First-principles data

## amorphous Al2O3 bearing 7.2 OH groups per square nanometer, surface O atom (bonded to H and 2 Al; donating an H bond to O; 2.5 Å below the adsorbate-free surface's top heavy atom) beside intact adsorbed SiCl4, adsorbate coverage of 0.90 per nm²
r2SCAN+rVV10 results
remark: one small patch, and a learned potential made the glass; the surface is metastable, as it has a lower form; a bond of the surface opens
bonded O–H distance: 1.00 Å
minimum O–Al bond length: 1.79 Å
length of the longest oxygen–aluminum bond: 1.80 Å
H···acceptor distance of the hydrogen bond donated to O: 1.75 Å

## SiO2(101) (α-cristobalite, single SiOH: 4.9 nm⁻²), O atom (in a molecule with no bond to the surface; bonded to H and C; accepting an H bond from O, donating an H bond to O) of intact adsorbed 2,2,6,6-tetramethyl-3,5-heptanedione (enol), adsorbate coverage of 0.61 per nm²
r2SCAN+rVV10 results
bonded O–H distance: 1.03 Å
bonded O–C distance: 1.33 Å
H···A contact length of the accepted hydrogen bond (D = O): 1.84 Å
H···acceptor distance of the hydrogen bond donated to O: 1.50 Å
height h above the top non-H atom of the adsorbate-free slab: 1.7 Å